Compound, Symmetry, Case, Method, Remark, Result
Rh2Tl2Cs4BrCl11, Pm, middle pair, DSH, "doubtful: the step to a band edge, which was taken from another method's bands, may not hold here", calculated widest gap near the Fermi level 5.064 eV; calculated gap between filled and empty levels 5.064 eV
Pt4W3Mo, Fmm2, -, AM05, -, density of states within about 0.4 eV of the Fermi level 0.642 states/eV per atom
Bi3Te2Se2, C2/m, "bromine at the selenium position, 10% Br", PBEsol, -, lattice constant a 14.09 Å; lattice constant b 4.401 Å; lattice constant c 7.364 Å; mean distance from the doped site to its 5 nearest neighbours 3.180 Å; change in volume per atom 0.842 %
NiFe3Mn, R3m, -, PBEsol+DMFT, -, largest lasting moment of a d shell in the paramagnet 0.872 μB; largest instantaneous moment of a d shell 2.177 μB; mass enhancement of the quasiparticles 1.954
Cd2MgS2Se, Cm, -, HSE06, -, lattice constant a 15.38 Å; lattice constant b 4.178 Å; lattice constant c 9.931 Å
MgC2, P42/mnm, "(110) surface, 13.9 Å film", HSE06, -, ionization potential 7.3 eV
Pb5SSe2Te2, Immm, "neutral selenium-on-lead antisite (next to 2 S and 4 Te), 30-atom cell, from the pure elements", rev-vdW-DF2, doubtful: it includes the strain energy of another functional's geometry, defect formation energy 1.6 eV
RuO2, Pa-3, "Se substituting for Ru, 1 in 8", r2SCAN+SOC, doubtful: it includes the strain energy of another functional's geometry, substitution energy 3.2 eV
Hf4VC5, -, "(001) film, about 11 Å thick ({100} on the underlying cubic axes)", r2SCAN, -, work function 3.9 eV
Zn4Rh2Y, P42/mnm, "(100)-oriented surface, 14.7 Å film", PBEsol, -, density of states within about 0.2 eV of the Fermi level 0.383 states/eV per atom
RuMnTiHf, F-43m, -, WC, -, net moment 0.1 μB per atom
AgCu2, I4/mmm, "(110) surface, 3.8 Å film", HSE06, -, calculated band gap 0.0 eV